[r2SCAN linear response] BaCrS2 in P4/nmm: magnon band width W_mag (linear-response method) = 162 meV, Curie-Weiss temperature from linear response = 611 K, spin-wave velocity (linear response) = 4.7 km/s